DFT results

| Compound | Space group | Theory | Remark | Result |
|---|---|---|---|---|
| HfMoSn | I4/mmm | DFT (r2SCAN) | - | calculated band gap 0.00 eV |
| scheelite lutetium niobate | I41/a, #88 | DFT (LDA) | doubtful: it includes the strain energy of another functional's geometry | formation energy -3.54 eV/atom |